DFT results

Formula  Space group  Case  Method  Remark  Result
SiO2 on Si(001) (model 3)  -  O atom (bonded to 2 Si at 1.61 to 1.62 Å with an angle of 139°; 3.8 Å from the defect's centre; 3.0 Å into the amorphous SiO2 from the interface) at a Si dangling bond (backed by three Si, a centre of the Pb family) with added Cl (charge 0; 0.2 Å into the Si from the interface) in a stack  HSE06 ΔSCF  atoms' shifts narrowly missed their lab check; one small model of the interface  O 1s core-level shift with respect to the mean binding energy in the interior of a-SiO2 without the defect -0.29 eV
amorphous In-Ga-Zn-O (In:Ga:Zn = 1:1:4)  -  O atom (neighbours Ga at 1.90 Å (which has 5 O), In at 2.10 Å (6 O), Zn at 2.11 Å (4 O), Zn at 2.20 Å (4 O); 2.79 Å from the defect) at an O vacancy (charge 0; the missing O was bonded to 1 Ga and 3 Zn; nearest metals Zn at 1.5 Å, Ga at 1.6 Å, Zn at 2.2 Å, Zn at 2.6 Å and Zn at 2.8 Å)  r²SCAN ΔSCF  not checked against measurements; a learned potential made the glass; includes a lasting rearrangement of the glass  O 1s core-level binding energy shift relative to the O average in the defect-free film -0.14 eV
quartz (silicon(IV) oxide)  P3221, no. 154  vacancy–H complex (v_O–H_i), charge -1, atom: O with 2 Si at 1.59 to 1.77 Å, 2.4 Å from the defect  PBEsol ΔSCF on r²SCAN geometries  such values missed their lab check  O 1s binding energy shift with respect to the pristine bulk -2.38 eV
low-density amorphous structure of InGaZnO4 at 4.75 grams per cubic centimetre  -  hydroxyl's O at interstitial H (charge -1; with two electrons trapped on metals)  HSE06 ΔSCF on r²SCAN geometries  a learned potential made the glass; without the cell's charged background, about 0.2 eV higher per unit of positive charge; some sites may ionize in a larger cell; some sites include a lasting rearrangement of the glass; most sites are probably less stable than at charge +1  chemical shift of the O 1s binding energy with respect to its average in the defect-free film, averaged over the 6 O atoms bound to 1 In and 1 Zn 0.53 eV; chemical shift of the O 1s binding energy with respect to its average in the defect-free film, averaged over the 3 O atoms bound to 1 In and 2 Zn 1.62 eV
O-covered Mo(110) (0.50 ML, threefold sites, 2×1)  -  O atom (in CH3O3S; bonded to S; accepting an H bond from O) of reacted MeSO3H (split into CH3O3S (on Mo) and H (on O)), coverage 0.89 × 10¹⁴ cm⁻²  RPBE ΔSCF on r²SCAN+rVV10 geometries  not checked against measurements; other products may be lower  core-level O 1s binding-energy shift (relative to O bonded to S in gaseous MeSO3H, after adding the adsorbate-free surface's work function) -1.06 eV
Si(100)-(2×1):Cl with Cl–Si–Si–Cl dimers  -  O atom (in CH2O2; bonded to H and C) of reacted HCOOH (inserted into a surface Si-Si bond), coverage 0.85 × 10¹⁴ cm⁻²  PBEsol ΔSCF on r²SCAN+rVV10 geometries  not checked against measurements; other products may be lower  O 1s core-electron binding energy shift (ΔCEBE) relative to the O with bonded neighbours H and C in HCOOH vapour -2.29 eV
amorphous In-Ga-Zn-O (In:Ga:Zn = 1:2:1)  -  O atom (neighbours Ga at 1.83 Å (which has 4 O), Ga at 1.85 Å (4 O), In at 2.32 Å (6 O)), pristine, quenched model 4  HSE06 ΔSCF on r²SCAN geometries  not checked against measurements; a learned potential made the glass  O 1s core-level binding energy shift relative to the O average in the defect-free film 0.24 eV
amorphous In-Ga-Zn-O (In:Ga:Zn = 3:1:2)  -  O atom (neighbours Ga at 1.83 Å (which has 4 O), Ga at 2.02 Å (4 O), Zn at 2.12 Å (4 O), In at 2.14 Å (5 O); 1.69 Å from the defect) at an O vacancy (charge +2; the missing O was bonded to 1 In, 1 Ga and 2 Zn; nearest metals Ga at 1.9 Å, In at 2.4 Å, Zn at 2.4 Å, Zn at 2.9 Å and Zn at 3.0 Å)  HSE06 ΔSCF on r²SCAN geometries  not checked against measurements; a learned potential made the glass; includes a lasting rearrangement of the glass; without the cell's charged background, about 0.2 eV higher per unit of positive charge  O 1s core-level binding energy shift relative to the O average in the defect-free film 0.86 eV
amorphous Ga2O3  -  O atom (neighbours Ga at 1.85 Å (which has 4 O), Ga at 1.89 Å (4 O), Ga at 2.05 Å (5 O); 3.57 Å from the defect) at an O vacancy (charge 0; the missing O was bonded to 2 Ga; nearest metals Ga at 1.3 Å, Ga at 1.6 Å, Ga at 3.0 Å, Ga at 3.5 Å and Ga at 3.7 Å)  HSE06 ΔSCF on r²SCAN geometries  not checked against measurements; a learned potential made the glass; includes a lasting rearrangement of the glass  O 1s core-level binding energy shift relative to the O average in the defect-free film -0.25 eV
amorphous HfO2 surface with OH at an areal density of 6.7 nm⁻²  -  O atom (in CH2O; bonded to C, and to 2 Hf of the surface) of reacted HCHO (turned into CH3O2 (with OH from the slab, on Hf)), coverage 0.84 × 10¹⁴ cm⁻²  PBEsol ΔSCF on r²SCAN+rVV10 geometries  not checked against measurements; one small patch, and a learned potential made the glass; other products may be lower  chemical shift ΔEb of the oxygen 1s binding energy relative to oxygen bonded to carbon in HCHO vapour -3.79 eV
amorphous In-Ga-Zn oxide (In:Ga:Zn = 3:1:1)  -  O atom (neighbours Zn at 1.98 Å (which has 5 O), Zn at 2.12 Å (4 O), In at 2.14 Å (6 O), In at 2.23 Å (5 O); 3.48 Å from the defect) at an O vacancy holding one H (charge +1; as H on metal; the missing O was bonded to 2 In and 1 Zn; nearest metals In at 1.8 Å, Zn at 1.9 Å, In at 2.1 Å, In at 3.3 Å and Zn at 3.4 Å)  r²SCAN ΔSCF  not checked against measurements; a learned potential made the glass; includes a lasting rearrangement of the glass; without the cell's charged background, about 0.2 eV higher per unit of positive charge  O 1s core-level binding energy shift relative to the O average in the defect-free film 0.00 eV
a-HfO2/a-SiO2 stack  -  O atom (bonded to 3 Hf at 2.02 to 2.40 Å; 3.8 Å from the defect's centre; 4.3 Å into the amorphous HfO2 from the interface) at a regular Hf atom (as a self-trapping site) (charge -1; spin moment 1 μB; 2.0 Å into the amorphous HfO2 from the interface) in a stack  PBEsol ΔSCF on HSE06 geometries  atoms' shifts narrowly missed their lab check; one small model of the interface; the mean of any spin-split line; includes a wider rearrangement of the stack  O 1s core-level shift with respect to the mean binding energy in the interior of a-HfO2 without the defect -0.69 eV
hydroxylated α-Al2O3(0001) (15.3 bridging OH/nm²)  -  O atom (in a molecule with no bond to the surface; bonded to H and C; accepting an H bond from O, donating an H bond to O) of intact adsorbed acetylacetone (enol), coverage 0.73 × 10¹⁴ cm⁻²  PBEsol ΔSCF on r²SCAN+rVV10 geometries  not checked against measurements  core-level O 1s binding-energy shift (relative to O bonded to H and C in gaseous Hacac) -0.74 eV
nitrided SiO2 on Si0.75Ge0.25(110) strained to Si  -  O atom (bonded to 2 Si at 1.62 to 1.66 Å with an angle of 135°; 0.2 Å into the amorphous SiO2 from the interface) in a stack  HSE06 ΔSCF  atoms' shifts narrowly missed their lab check; one small model of the interface  EB − ⟨EB⟩ for O 1s (average taken inside the amorphous SiO2) -0.97 eV
ordered Hf0.5Zr0.5O2  Pc, no. 7  H at an interstitial site, polar orthorhombic phase, Hf and Zr in alternate (001) planes, charge +1, atom: O with 1 H at 0.98 Å, 2 Hf at 2.16 to 2.26 Å and 1 Zr at 2.35 Å, 1.0 Å from the defect  HSE06 ΔSCF on r²SCAN geometries  such values missed their lab check  oxygen 1s core-electron binding energy minus its value at the same site in the defect-free lattice 2.60 eV; O 1s XPS chemical shift vs. the mean of all oxygen sites in the defect-free crystal 2.36 eV
clean RuAl(110)  -  O atom (in C6H15O3Si; bonded to C and Si, and to Al of the surface) of reacted Si(OEt)4 (split into C6H15O3Si (on Al and Ru) and C2H5O (on Al and Ru)), coverage 1.00 × 10¹⁴ cm⁻²  RPBE ΔSCF on r²SCAN+rVV10 geometries  not checked against measurements; other products may be lower  core-level O 1s binding-energy shift (relative to O bonded to C and Si in gaseous Si(OEt)4, after adding the adsorbate-free surface's work function) -0.56 eV
clean Rh(111) surface  -  O atom (bonded to C and Si, and to Rh of the surface) of intact adsorbed SiMe3(OMe), coverage 1.01 × 10¹⁴ cm⁻²  PBEsol ΔSCF on r²SCAN+rVV10 geometries  not checked against measurements  core-level O 1s binding-energy shift (relative to O bonded to C and Si in gaseous SiMe3(OMe), after adding the adsorbate-free surface's work function) -0.17 eV
wurtzite zinc monoxide  P63mc, no. 186  Ga–Na complex (Ga_Zn–Na_Zn), charge 0, atom: O with 1 Ga at 1.83 Å, 2 Zn at 1.97 to 1.98 Å and 1 Na at 2.21 Å, 1.8 Å from the defect  HSE06 ΔSCF on r²SCAN geometries  such values missed their lab check  O 1s binding energy shift with respect to the pristine bulk 0.18 eV
amorphous In-Ga-Zn-O (In:Ga:Zn = 2:3:1)  -  O atom (neighbours Ga at 1.94 Å (which has 6 O), Ga at 1.97 Å (5 O), In at 2.06 Å (5 O); 2.81 Å from the defect) at an O vacancy (charge 0; the missing O was bonded to 2 In and 1 Ga; nearest metals In at 2.2 Å, In at 2.3 Å, Ga at 2.9 Å, In at 3.0 Å and Zn at 3.4 Å)  r²SCAN ΔSCF  not checked against measurements; a learned potential made the glass; it may ionize in a larger cell  O 1s core-level binding energy shift relative to the O average in the defect-free film -0.54 eV
HfO2 (monoclinic, (010) orientation) between TiN(001) electrode layers  -  added O atom (bonded to 5 Ti at 2.12 to 2.22 Å; in the electrode's outer plane) at O on N's site (in the electrode's outer plane) in a stack  PBEsol ΔSCF on r²SCAN geometries  atoms' shifts narrowly missed their lab check; one small model of the interface; the stack has a lower, rebuilt form; the shift's zero is unsure by a few tenths of an eV  O 1s binding energy minus its mean over atoms 3 to 5.5 Å from the metal in monoclinic HfO2(010) without the defect -0.39 eV; initial-state binding-energy shift ΔE_init of O 1s w.r.t. the site average in pristine m-HfO2(010) at a distance of 3 to 5.5 Å from the metal 0.44 eV; final-state contribution to the O 1s core-level shift relative to the average line 3 to 5.5 Å from the metal in defect-free monoclinic HfO2(010) -0.83 eV
amorphous SiO2 on amorphous InGaZnO4  -  O atom (bonded to 1 H at 1.01 Å, 1 Ga at 1.97 Å and 2 In at 2.17 to 2.42 Å; bonded to the added H; 4.1 Å into the amorphous InGaZnO4 from the interface) at Sn on Ga's site with added H (charge +2; 3.1 Å into the amorphous InGaZnO4 from the interface) in a stack  PBEsol ΔSCF on HSE06 geometries  atoms' shifts narrowly missed their lab check; one small model of the interface  ΔBE (O 1s, same atom, with defect minus without) 2.08 eV; initial-state part of the defect-induced O 1s BE shift (same atom, with vs. without the defect) 1.69 eV; final-state component of the O 1s CLS vs. the same atom in the defect-free cell 0.39 eV
a-ZrO2/a-Al2O3 stack  -  O atom (bonded to 1 Al at 1.82 Å and 2 Zr at 2.05 to 2.18 Å; 1.7 Å from the defect's centre; 1.3 Å into the amorphous ZrO2 from the interface) at an O vacancy (charge +1; spin moment 1 μB; 1.7 Å into the amorphous ZrO2 from the interface) in a stack  HSE06 ΔSCF  atoms' shifts narrowly missed their lab check; one small model of the interface; the mean of any spin-split line; includes a wider rearrangement of the stack; the carrier is trapped on other atoms nearby  ΔBE (O 1s, same atom, with defect minus without) -0.26 eV
a-Al2O3/a-InGaZn4O7 stack  -  O atom (bonded to 2 Al at 1.75 to 1.84 Å and 1 In at 2.23 Å; 1.3 Å into the amorphous Al2O3 from the interface) in a stack  HSE06 ΔSCF  atoms' shifts narrowly missed their lab check; one small model of the interface; includes this model's interface dipole  EB − ⟨EB⟩ for O 1s (average taken inside the amorphous InGaZn4O7) 0.20 eV
a-InZnO (In:Zn = 1:3)  -  O atom (of a hydroxyl; neighbours Zn at 1.93 Å (which has 4 O), Zn at 2.06 Å (3 O), In at 2.34 Å (6 O); H at 0.983 Å; 0.98 Å from the defect) at interstitial H (charge -1; as a hydroxyl; nearest metals Zn at 2.2 Å, Zn at 2.4 Å, Zn at 2.4 Å, In at 2.6 Å and Zn at 2.7 Å)  r²SCAN ΔSCF  a learned potential made the glass; it may ionize in a larger cell; metals trap two of the electrons, and in HSE06 such forms are almost never as stable as charge +1; includes a lasting rearrangement of the glass; without the cell's charged background, about 0.2 eV higher per unit of positive charge  O 1s core-level binding energy shift relative to the O average in the defect-free film 1.67 eV
Al2O3/Al0.25Ga0.75N(0001) interface  -  O atom (bonded to 3 Al at 1.75 to 1.83 Å; 2.4 Å from the defect's centre; 1.3 Å into the amorphous Al2O3 from the interface at the N face (000-1) of Al0.25Ga0.75N) at an O vacancy (charge 0; 2.9 Å into the amorphous Al2O3 from the interface at the N face (000-1) of Al0.25Ga0.75N) in a stack  PBEsol ΔSCF on HSE06 geometries  atoms' shifts narrowly missed their lab check; one small model of the interface; the glass has partly ordered  ΔBE (O 1s, same atom, with defect minus without) -0.11 eV; initial-state part of the defect-induced O 1s BE shift (same atom, with vs. without the defect) 0.11 eV; final-state component of the O 1s CLS vs. the same atom in the defect-free cell -0.22 eV
a-HfO2/a-In3GaZn2O8 stack  -  O atom (bonded to 1 Sn at 2.06 Å, 1 Zn at 2.22 Å and 2 In at 2.25 to 2.40 Å; bonded to the added Sn; 4.5 Å into the amorphous In3GaZn2O8 from the interface) at Sn on In's site with added H (charge +2; 4.4 Å into the amorphous In3GaZn2O8 from the interface) in a stack  PBEsol ΔSCF on HSE06 geometries  atoms' shifts narrowly missed their lab check; one small model of the interface  ΔBE (O 1s, same atom, with defect minus without) 0.59 eV; initial-state part of the defect-induced O 1s BE shift (same atom, with vs. without the defect) 0.72 eV; final-state component of the O 1s CLS vs. the same atom in the defect-free cell -0.13 eV
Si(001) with an overlayer of Si2N2O  -  O atom (bonded to 2 Si at 1.64 Å with an angle of 131°; 0.6 Å into the amorphous Si2N2O from the interface) in a stack  r²SCAN ΔSCF on HSE06 geometries  atoms' shifts narrowly missed their lab check; one small model of the interface  EB − ⟨EB⟩ for O 1s (average taken inside the amorphous Si2N2O) -0.31 eV
a-GaZnO (Ga:Zn = 5:1)  -  O atom (neighbours Ga at 1.81 Å (which has 4 O), Ga at 1.85 Å (4 O), Zn at 1.99 Å (4 O)), pristine, quenched model 2  r²SCAN ΔSCF  not checked against measurements; a learned potential made the glass  O 1s core-level binding energy shift relative to the O average in the defect-free film 0.18 eV
tetragonal tin(II) oxide  -  missing Sn atom, charge -2, atom: O with 3 Sn at 2.09 to 2.12 Å, 2.5 Å from the defect  HSE06 ΔSCF on r²SCAN geometries  such values missed their lab check  O 1s binding energy shift with respect to the pristine bulk -0.82 eV
a-InZnO (In:Zn = 1:2)  -  O atom (neighbours Zn at 2.04 Å (which has 4 O), In at 2.06 Å (4 O), In at 2.13 Å (4 O); 1.87 Å from the defect) at an O vacancy (charge +2; the missing O was bonded to 4 In; nearest metals In at 2.1 Å, In at 2.2 Å, In at 2.4 Å, In at 2.8 Å and Zn at 3.0 Å)  LAK ΔSCF on r²SCAN geometries  not checked against measurements; a learned potential made the glass; includes a lasting rearrangement of the glass; without the cell's charged background, about 0.2 eV higher per unit of positive charge  O 1s core-level binding energy shift relative to the O average in the defect-free film 0.48 eV
bare Ir(111)  -  O atom (bonded to C) of intact adsorbed CoCp(CO)2, coverage 0.98 per nm²  RPBE ΔSCF on r²SCAN+rVV10 geometries  not checked against measurements; partly dissociated, with a bond stretched by over 18%; at best metastable, as a reacted form is lower  core-level O 1s binding-energy shift (relative to O bonded to C in gaseous CoCp(CO)2, after adding the adsorbate-free surface's work function) -2.32 eV
amorphous In-Zn oxide (In:Zn = 1:1)  -  O atom (neighbours In at 2.10 Å (which has 6 O), In at 2.18 Å (5 O), In at 2.20 Å (6 O), In at 2.22 Å (6 O)), defect-free, quenched sample 1  r²SCAN ΔSCF  not checked against measurements; a learned potential made the glass  O 1s core-level binding energy shift relative to the O average in the defect-free film -0.07 eV